Computed values

Crystal, Symmetry, System, Method, Remark, Result
gas-phase reaction Hf(CH3O)(MeCp)2(CH3) + cyclo[NHSiH2NHSiH2] → Hf(NHSiH2NHSiH2OCH3)(MeCp)2(CH3), -, second reactant: a molecular model of a silazane ring of two Si; surface modeled: silicon nitride, transition-state theory with Eckart tunneling on PBE0-D3(BJ)//ωB97X-D3(BJ), "not checked against measurements; a structure keeps a stray imaginary mode; overstated, as the saddle lies below the reactants", "log10 rate constant (cm3 molecule-1 s-1, 100 °C, high-P limit) -15.7; log10 rate constant (cm3 molecule-1 s-1, 200 °C, high-P limit) -15.9; log10 rate constant (cm3 molecule-1 s-1, 300 °C, high-P limit) -16.0; log10 rate constant (cm3 molecule-1 s-1, 400 °C, high-P limit) -16.1"
amorphous In-Zn mixed oxide with a molar In-to-Zn ratio of 1:1, -, "O atom (bonded to 1 In and 3 Zn; 3.66 Å from the defect) at interstitial H (charge +1; as a hydroxyl; nearest metals Zn at 2.4 Å, In at 2.5 Å, Zn at 2.6 Å, In at 2.6 Å and In at 2.7 Å)", DFT (r2SCAN), "not checked against measurements; a learned potential made the glass; without the cell's charged background, about 0.2 eV higher per unit of positive charge; with the core hole its sign may differ", initial-state O 1s core-level binding energy shift relative to the O average in the defect-free film 0.06 eV; initial-state ΔBE(O 1s) vs. the same atom without the defect 0.02 eV
interstitial H in amorphous Ga-Zn-O with an Ga/Zn atomic ratio of 2/1, -, "mean over samples, Fermi level at the conduction band minimum, against ½H2", HISS, "a learned potential made the glass; the activation energy is too high, to judge by measurements", "formation energy of the most stable site plus percolation barrier for migration, charge +1 1.43 eV"
transition state of the gas-phase oxidative addition WCp2 + SiH2Cl2 → WH(SiHCl2)Cp2, -, singlet path, ωB97X-D3(BJ), spin-contaminated, breaking Si–H bond length 1.48 Å; MBO of the breaking Si–H bond 0.85; length of the forming W–Si bond 3.30 Å; BO_Mayer(W–Si) of the forming bond 0.16; length of the forming W–H bond 2.41 Å; BO_Mayer(W–H) of the forming bond 0.09
monoclinic hafnium dioxide, -, "F_O–F_O pair, charge -1, spin 1/2, on the O site with 3 Hf at a mean 2.08 Å and the O site with 3 Hf at a mean 2.08 Å, about C1 symmetry, nucleus: F with 2 Hf at 2.16 to 2.17 Å, 1 F at 2.28 Å and 2 O at 2.44 to 2.47 Å, part of the defect, 2.96 Å from the atom with the most spin", DD-PBE0 on HSE06 geometries, -, isotropic ¹⁹F hyperfine coupling constant 24.0 MHz; anisotropic hf coupling A_aniso of ¹⁹F (A∥ = A_iso + 2A_aniso) 5.81 MHz; spin-up minus spin-down electron count in the atom's Voronoi cell 0.007 electrons
reaction AlH2(N(CH3)3)* → AlH(N(CH3)3)* + H* on Al-terminated γ-TiAl(110), -, -, harmonic transition-state theory on rev-vdW-DF2, this method missed its lab check on barriers, "log10 of the forward rate constant in s⁻¹ at 200 °C 11.4; log10 of the forward rate constant in s⁻¹ at 300 °C 11.7; log10 of the forward rate constant in s⁻¹ at 400 °C 11.9; 300 °C reverse rate constant per site at unit coverages, log10(k/s⁻¹) 9.2"
rupture of the silicon–silicon bond in a SiH2(SiH3)-SiH3 cluster representing silicon by two molecules of HF in aqueous medium, -, "3 further explicit waters, etchant at 1 mol/L, its parts already together, direct path with no adduct", r2SCAN-D4/SMD//B3LYP-D4, this method missed its lab check, "Gibbs free energy of association of the separated reactants into the reactant complex at 25 °C 29.3 kJ mol⁻¹; G(TS) − G(separated reactants) at 25 °C for forming Si-F, breaking Si-Si and transferring 5 H 119.5 kJ mol⁻¹; G(product complex) − G(separated reactants) at 25 °C -37.4 kJ mol⁻¹"
P42/mnm phase of SnO2 in which fluorine substitutes for 1.56% of the oxygen atoms (8.6×10²⁰ dopants per cm³), -, "periodic array of neutral dopants, at the undoped r2SCAN lattice, no spin-orbit coupling", DFT (r2SCAN), the same calculation in HSE06 missed its lab check, "calculated electron-induced band gap change in the pristine host (jellium model, equal carrier density) -0.005 eV; increase in the absorption threshold energy on adding the same number of electrons to the undoped host in jellium 1.276 eV; optical effective mass m*_opt of the dopant-free host with as many extra electrons and a uniform neutralizing background 0.376 m0; unscreened ωp of the jellium-compensated pristine host at equal electron concentration 1.78 eV"
bilayer of α-In2Se3-type In2S3 (fourfold side down) in AbBcA CaAbC stacking, -, "sites lettered from the bottom, anions in capitals", optB86b-vdW, "not checked against measurements; rough, as the gap is nearly or fully closed; a layer's own planes slip at some shifts, so it may keep its form only by symmetry", VBM relative to the vacuum level above -7.157 eV; E_CBM − E_vac (top side) -7.144 eV
ZrO2, P42/nmc, In on Zr's site, DFT (r2SCAN), -, "net atomic charge of In from Bader analysis, defect charge state -1 2.03 e"
Al3V, I4/mmm, "randomly placed V atoms on Al sites, D022 structure, 6.2 per 100 lattice sites, or 8% of the Al sites, begun with parallel moments", r2SCAN on PBEsol geometries, this functional tends to overestimate metals' moments, N(EF) 0.31 states/(eV atom)
aqueous [Sb(C5H7O2)(OH)2] complex, -, "seesaw, singlet, ligand bound by 2 carbonyl O; ligand, in any protonation state: acetylacetonate", ωB97M-V/SMD//B3LYP-D4 with no outer waters, -, HOMO level -9.072 eV; LUMO eigenvalue (state may have diffuse character) 0.514 eV; solvation free energy (continuum model) -69.5 kJ mol⁻¹; total dipole μ_tot 7.11 D
CaSi (calcium monosilicide), No. 63, 0.2 at.% excess Si, RPBE + dilute-defect thermodynamics, the same calculation in r2SCAN missed its lab check on diffusion in compounds; a lower path may exist, "apparent activation energy for a-axis diffusion by the Si vacancy mechanism at 300 °C, vacancy formation plus migration 5.41 eV; effective activation energy for diffusion along a via the Ca antisite-vacancy pair at 300 °C (formation + migration) 8.85 eV; effective activation energy for diffusion along a via the Si antisite-vacancy pair at 300 °C (formation + migration) 0.90 eV; Q_eff for a-axis diffusion via divacancies at 300 °C, E_f + Em 4.03 eV; effective activation energy for Si interstitial-mediated diffusion along the a axis at 300 °C (formation + migration) 1.83 eV"
pristine Pt(111) surface, -, "reaction MoO2Cl* → MoO2* + Cl* (further dissociation; following MoO2Cl2 → MoO2Cl* + Cl*; the grafted Mo is bonded to three Pt of the surface), 1.07 nm² cell", r2SCAN+rVV10, not checked against measurements; its electronic state is in doubt, "reaction energy (ΔE_rxn) 0.54 eV; best-site reaction energy to the product, among the sites sampled 0.46 eV"
second transition state in the aqueous cleavage of the Ti-N bond of Ti(OH)3-NHTi(OH)3 (a cluster model of the oxidised surface of a nitride of Ti) by F⁻, -, "3 further explicit waters, etchant at 1 mol/L, a path on which the metal first binds the new group; at this point: Ti-N breaks", B3LYP-D4/C-PCM, -, internuclear distance of the scissile Ti–N bond to the leaving group 3.055 Å; imaginary frequency magnitude 96 1/cm
gas-phase DI channel e⁻ + In(O)H → 2e⁻ + InH⁺ + O, -, -, B2GP-PLYP-D3(BJ)//ωB97X-D3(BJ), not checked against measurements, thermodynamic threshold (T = 0 K) 11.38 eV
amorphous InGaZnO4, -, "O atom (bonded to 1 In, 1 Ga and 2 Zn; 2.50 Å from the defect) at an O vacancy (charge +2; the missing O was bonded to 1 In, 2 Ga and 1 Zn; nearest metals In at 2.3 Å, Zn at 2.3 Å, Ga at 2.4 Å, Ga at 2.7 Å and Ga at 2.9 Å)", LAK on r2SCAN geometries, such values missed their lab check; a learned potential made the glass; includes a lasting rearrangement of the glass, C_Q(¹⁷O) -2.75 MHz
Rh(CH2CHCHCH2)(ad) + O(ad) → Rh(ad) + CH2CHCHCH2O(ad) on Rh(211), -, -, harmonic transition-state theory on rev-vdW-DF2, "this method missed its lab check on barriers; the saddle is only one stage's, and another may be higher; DFT didn't follow the whole path", "log10 of the site-normalized forward rate constant in s⁻¹ at unit coverages, 200 °C -7.3; log10 of the site-normalized forward rate constant in s⁻¹ at unit coverages, 300 °C -3.8; log10 of the site-normalized forward rate constant in s⁻¹ at unit coverages, 400 °C -1.4; 300 °C reverse rate constant per site at unit coverages, log10(k/s⁻¹) 3.4"
CH2OH/Ni(111), -, -, rev-vdW-DF2, -, "q_ads (Bader) -0.22 e; adsorbate-induced work function change, one adsorbate per 0.85 nm² -0.65 eV; maximum harmonic vibrational wavenumber of the adsorbate 3527 1/cm"
"dissociative (e,2e) ionization of gas-phase RhH(PF3) to PF3⁺ and neutral RhH", -, -, CCSD(T)//ωB97X-D3(BJ), not checked against measurements, thermodynamic threshold (T = 0 K) 13.58 eV
"Ru(0001), with a quarter layer of O in hcp hollows (2×2)", -, "surface O atom (bonded to 3 Ru, and to B of the adsorbate; 0.1 Å above the adsorbate-free surface's top heavy atom) beside intact adsorbed BMe3, coverage 0.99 per nm²", r2SCAN ΔSCF on r2SCAN+rVV10 geometries, "its lab check passed, but had no case like this", Fermi-referenced O 1s XPS binding energy calibrated to a single measured peak 530.60 eV
"AlN(0001), with NH2 on three in four of the top Al atoms and NH3 on the rest", -, "band of the rock of NH2 bonded to Al (mixed with the wag of NH2 bonded to Al; rock of NH3 bonded to Al; the highest in wavenumber of 3 such; 5 modes per cell), 1.0 nm² cell", r2SCAN+rVV10, the slab has an unscreened polarization field, harmonic wavenumber of the lowest mode in the band 812 1/cm; upper end of the band's harmonic frequency range 859 1/cm; harmonic vibrational frequency for an electric field normal to the surface 836 1/cm; harmonic wavenumber for an electric field parallel to the surface 813 1/cm
heavily doped GaAs (F-43m) with 3.12% substitution of Ga by Be ([Be] = 6.9×10²⁰ cm⁻³), -, "periodic array of neutral dopants, at the undoped r2SCAN lattice, no spin-orbit coupling", LAK on r2SCAN geometries, not checked against measurements, Fermi energy measured down from the top of the valence band in the dopant-free host with as many holes and a uniform neutralizing background 0.221 eV
reaction Mo(PhEt)2* → Mo(cyclo[C(CHCH3)CHCHCHCHCH])(PhEt)* + H* on Mo(110) precovered with 9.1 O per nm², -, "1.75 nm² cell, PhEt: ethylbenzene", harmonic transition-state theory on r2SCAN+rVV10//rev-vdW-DF2, the same calculation in rev-vdW-DF2 missed its lab check on clean surfaces' barriers; any barrier to entering the layer is left out, "log₁₀ of the reaction probability per gas-surface collision at 300 °C, without blocking by the layer 0.0"
"amorphous Si2N2O terminated with 1.7 NH2, 3.4 OH and 3.4 NH groups per nm²", -, "etch step (*NH)2(*O)SiF + HF(g) → (*NH)(*O)SiF2 + *NH2 (HF breaking the Si-N back bond), at the Si that starts bonded to F at 1.59, O at 1.64, N at 1.69 and N at 1.71 Å, whose 1.71 Å bond breaks, 1.18 nm² cell", r2SCAN+rVV10, "one patch of a glass that a learned potential made; one site of one small amorphous model; the surface is metastable, as it has a lower form", highest occupied level of the slab relative to the vacuum level before reaction -5.53 eV; pre-reaction lowest unoccupied energy level of the slab with respect to vacuum -1.09 eV; change in surface-normal dipole per cell at the TS vs. the pre-reaction surface (outward positive) -0.43 e Å; TS Hirshfeld charge (reacting N atom) -0.23 e
the gas-phase reaction Mg(C5Me5)2 → Mg(C5Me5) + C5Me5, -, -, a collision-limit estimate on ωB97M(2)//PBE0-D3(BJ), not checked against measurements, "log10(k∞,max/s⁻¹) at 200 °C -12.8; log10(k∞,max/s⁻¹) at 300 °C -6.8; log10(k∞,max/s⁻¹) at 400 °C -2.5"
low-cristobalite SiO2(101) (single-silanol coverage: 4.9 nm⁻²), -, "band of the O-H stretch of OH bonded to Si (3 modes per cell) at the reacting site before the step O-H* + Hf(OMe)4 → O-Hf(OMe)3* + MeOH, 1.6 nm² cell", rev-vdW-DF2, such values missed their lab check in r2SCAN+rVV10, intensity-weighted ⟨ν̃_harm⟩ 3622 1/cm
adsorbed SiH3Cl on Ni/Si-terminated NiSi(111), -, -, rev-vdW-DF2, this method missed its lab check, "adsorption energy E_ads (negative = bound) -0.35 eV; energy of formation from SiH4(g), HCl(g) and H2(g) -1.11 eV"
"S-covered Ir(111) at a coverage of 1.3 S atoms/nm², starting from the clean surface", -, "removal of one surface atom as Ir(g), 0.76 nm² cell", rev-vdW-DF2//r2SCAN+rVV10, not checked against measurements; an upper bound, "removal energy at the easiest site found, with any ligands taken from the surface 9.69 eV"
pair of neutral B and Y atoms in vacuum, -, "lowest electronic state found, spin-unrestricted", scalar-relativistic r2SCAN, -, net unpaired electron count at an internuclear distance of 1.5 Å 0.00; net unpaired electron count at an internuclear distance of 1.6 Å 0.00; net unpaired electron count at an internuclear distance of 1.8 Å 2; net unpaired electron count at an internuclear distance of 2 Å 4
homogeneous gas-phase silylation step SiH2I2 + SiH4 → SiH3SiH2I + HI, -, -, ωB97X-D3(BJ), -, length of the first reactant's silicon–iodine bond undergoing reaction 2.41 Å; Mayer bond order (MBO) of the reactive Si–I bond in the first reactant 1.18; Hirshfeld charge of Si in the first reactant 0.24 e; H–Si interatomic distance for the bond undergoing reaction in the second reactant 1.48 Å; Mayer's bond order for the reacting hydrogen-silicon bond in the second-listed reactant 0.96
GaN (gallium mononitride), -, "V_N center, charge +3, atom: Ga with 3 N at 1.87 Å, 2.3 Å from the defect", DFT (r2SCAN), -, net Bader charge on Ga in the ground state 1.49 e; Δq_Bader(Ga) relative to the pristine bulk -0.12 e